DFT results

According to DFT-PBEsol, a (11-20)-oriented film of Sr2NF (~8 Å thick ({110} of the parent cubic lattice), outermost F replaced by Br) has an E_vac − E_CBM of 2.05 eV.
At the revPBE level, a (11-20) film of CdHgS2 (about 8 Å thick, with Se for the outermost S) shows an E_vac − E_CBM of 4.21 eV.
At the r2SCAN+D3(BJ) level, a free-standing 2D crystal of WSeTe (R3m) (thickness 1 layer) (remark: doubtful) shows an E_vac − E_CBM of 3.25 eV.
At the PBE+D3(BJ) level, the CdZnO2 (11-20) surface (R3m) (film thickness 6.9 Å) shows an E_vac − E_CBM of 4.81 eV.